[DFT-r2SCAN] CuPt-ordered Ga2AsSb [R3m], -1.5% biaxial strain in the (0001) plane: density of states N(E) averaged over approximately EF ± 0.2 eV = 0.009 states/eV per atom, E(ε) − E(0) = 5.460 meV per atom, half-trace of the in-plane stress tensor (compression negative) = -2.238 GPa
[DFT-PBE] kappa-Fe3AlC [Pm-3m]: density of states N(E) averaged over approximately EF ± 0.2 eV = 0.900 states/eV per atom, spin polarization P close to the Fermi level = -62.75 %, maximum site-projected spin moment = 1.114 μ_B
[RPBE] ScCu2 [I4/mmm], at 15 GPa: density of states N(E) averaged over approximately EF ± 0.2 eV = 0.370 states/eV per atom, average Fermi velocity = 5.123 10⁵ m/s
[SCAN] rocksalt vanadium monocarbide: density of states N(E) averaged over approximately EF ± 0.2 eV = 0.535 states/eV per atom, average Fermi velocity = 4.926 10⁵ m/s
[DFT-PBE] Hg2GaBC2 [P-6m2]: density of states N(E) averaged over approximately EF ± 0.2 eV = 0.429 states/eV per atom
[DFT-PBE] SnPb3Si [R3m]: density of states N(E) averaged over approximately EF ± 0.2 eV = 0.215 states/eV per atom
[DFT-PBEsol] CdCeRu2O6 [R32], at 2 GPa: density of states N(E) averaged over approximately EF ± 0.2 eV = 0.602 states/eV per atom, spin polarization P close to the Fermi level = -43.29 %, maximum site-projected spin moment = 0.712 μ_B
[DFT (LDA)] Ag3CdNiSe4 [P-43m], -0.5% uniaxial strain along [001]: density of states N(E) averaged over approximately EF ± 0.2 eV = 0.778 states/eV per atom, spin polarization P close to the Fermi level = -0.86 %, maximum site-projected spin moment = 0.586 μ_B
[DFT-PBEsol] TaNb3C3 [R3m], +1% biaxial strain in the (0001) plane: density of states N(E) averaged over approximately EF ± 0.2 eV = 0.376 states/eV per atom
[r²SCAN+D4] fluorite-type Al2Cu [Fm-3m], -3% biaxial strain in the (001) plane, other dimensions held: density of states N(E) averaged over approximately EF ± 0.2 eV = 0.260 states/eV per atom, average Fermi velocity = 11.73 10⁵ m/s, E(ε) − E(0) = 23.86 meV per atom, half-trace of the in-plane stress tensor (compression negative) = -8.883 GPa
[DFT (LDA)] Zn3PSb [Pmm2], +1.2% biaxial strain in the (001) plane: density of states N(E) averaged over approximately EF ± 0.2 eV = 0.162 states/eV per atom, half-trace of the in-plane stress tensor (compression negative) = 1.168 GPa
[DFT-PBEsol] WVP2Br2 [P-6m2] (remark: doubtful): density of states N(E) averaged over approximately EF ± 0.2 eV = 0.832 states/eV per atom
[PW91] Pt4AgLiIn2 [P4/mmm]: density of states N(E) averaged over approximately EF ± 0.2 eV = 0.266 states/eV per atom
[DFT-r2SCAN] NiFe [P4/mmm]: density of states N(E) averaged over approximately EF ± 0.2 eV = 0.958 states/eV per atom, spin polarization P close to the Fermi level = -72.03 %, maximum site-projected spin moment = 2.854 μ_B; vs observed: Fe0.5Ni0.5 (alloy, Fm-3m): ordered moment = 2.54 μB (single crystal, for Fe, 300 K, disordered, neutron scattering)
[r²SCAN+D3(BJ)] BaAl4 [I4/mmm]: density of states N(E) averaged over approximately EF ± 0.2 eV = 0.244 states/eV per atom
[WC] BaPbH6 [R-3m], at 12 GPa (remark: doubtful): density of states N(E) averaged over approximately EF ± 0.2 eV = 0.017 states/eV per atom
[DFT (LDA)] ScZrRu3Ni3 [P-4m2], at 5 GPa: density of states N(E) averaged over approximately EF ± 0.2 eV = 0.956 states/eV per atom
[r²SCAN+rVV10] BaSrHfTaO6 [F-43m]: density of states N(E) averaged over approximately EF ± 0.2 eV = 0.207 states/eV per atom
[revTPSS] Ga4SbP3As2 [Cm], on the lattice of Ga4AlP3As2: density of states N(E) averaged over approximately EF ± 0.2 eV = 0.231 states/eV per atom
[DFT-r2SCAN] rock-salt HfN [Fm-3m]: density of states N(E) averaged over approximately EF ± 0.2 eV = 0.302 states/eV per atom, average Fermi velocity = 10.99 10⁵ m/s
[PBE+U] Mn3Co2O5 [R-3m]: density of states N(E) averaged over approximately EF ± 0.2 eV = 0.988 states/eV per atom, spin polarization P close to the Fermi level = -37.61 %, maximum site-projected spin moment = 4.536 μ_B
[DFT-r2SCAN] rutile ruthenium oxide, +2.4% biaxial strain in the (001) plane: density of states N(E) averaged over approximately EF ± 0.2 eV = 0.585 states/eV per atom
[DFT-PBEsol] SrTl [Pm-3m], +2.4% biaxial strain in the (001) plane: density of states N(E) averaged over approximately EF ± 0.2 eV = 0.580 states/eV per atom, average Fermi velocity = 7.641 10⁵ m/s, half-trace of the in-plane stress tensor (compression negative) = 1.263 GPa
[PBE+D3(BJ)] CdI2-type platinum(IV) selenide, at 1.5 GPa: density of states N(E) averaged over approximately EF ± 0.2 eV = 0.249 states/eV per atom